Calculated properties

formula & space group & system & method & remark & result \\
\hline
Zn3Ir3Mg2 & Amm2, #38 & - & HSE & - & theoretical band gap 0.00 eV \\
GePtO4 & I41md & - & GGA-PBEsol & without LO-TO splitting & highest zone-center phonon frequency 818 cm-1 \\
ScB3N4 & P-43m, #215 & - & PET-OMAD-S (machine-learned potential) & - & longitudinal speed of sound in a polycrystal 11.12 km/s; transverse speed of sound in a polycrystal 6.073 km/s; elastic Debye temperature 1019 K \\
CuMn3 & Pm-3m, #221 & at the lattice parameters of Mn3Pt & PBEsol+DMFT & - & largest lasting moment of a d shell in the paramagnet 2.388 μB; largest instantaneous moment of a d shell 2.950 μB \\
Ga2NbTa2 & P4/mbm, #127 & at the lattice parameters of Ta2NbSi2 & PET-OMAD-S (machine-learned potential) & - & lowest optical phonon at the zone centre (negative if imaginary) 86.29 cm⁻¹ \\
ThSrCl6 & R-3, #148 & - & SevenNet-0 (machine-learned potential) & doubtful: it relaxed to a cell whose proportions differ from the given one's by over 8% & shear modulus (Hill average) 4.00 GPa; Young's modulus (Hill average) 9.54 GPa; elastic constant C11 9.95 GPa; elastic constant C12 0.19 GPa; elastic constant C13 4.14 GPa; elastic constant C33 11.67 GPa \\
Sr2Mn2OTe2F2 & I4/mmm & - & GGA-PBEsol & - & net magnetic moment 0.00 μB/atom \\
CoRu4Mo & R3, #146 & - & PET-OMat-S (machine-learned potential) & - & elastic constant C44 131.4 GPa; Poisson's ratio (Hill average) 0.282; longitudinal speed of sound in a polycrystal 6.351 km/s; transverse speed of sound in a polycrystal 3.498 km/s; elastic Debye temperature 487.1 K \\